SiIn (F$\bar{4}$3m) by DFT-PBE => atomic volume 28.4 Å3/atom
Co-Cu-Al compound Co$_2$CuAl$_2$ (I4/mmm) by LAK => calculated band gap 0.00 eV
Ag$_2$Ba$_2$CSe (P$\bar{6}$m2) by DFT-PBE (remark: without LO-TO splitting) => highest Γ-point phonon frequency 191 1/cm
Hf$_2$TiSe$_6$ (hafnium titanium selenide), nanosheet, uniaxial strain of +2% in the sheet plane, transverse to the shortest primitive vector by DFT (LDA) (remark: doubtful) => electronic density of states near the Fermi level (within about 0.2 eV) 0.116 states/eV per atom
MgZnO$_2$ (magnesium zinc oxide) (P3m1), +1% (11$\bar{2}$0) biaxial strain by DFT (LDA) => atomic volume 11.6 Å3/atom
1T-IrTe$_2$, uniaxially strained by +2.25% along [11$\bar{2}$0], zero transverse strain by DFT-PBE => electronic density of states near the Fermi level (within about 0.2 eV) 0.605 states/eV per atom, mean Fermi speed 5.508 10⁵ m/s
CuNiSb$_2$ (copper nickel antimonide) (P$\bar{3}$m1) by PET-OMat-S (machine-learned potential) => E$_f$ -0.15 eV per atom
HfIr$_3$Rh$_3$As$_4$ (hafnium iridium rhodium arsenide) (Amm2), +2% (100) biaxial strain by MACE-MPA-0 (machine-learned potential) => strain energy per atom 5.786 meV/atom, direction-averaged in-plane stress σ$_{ip}$ (positive for tension) 2.702 GPa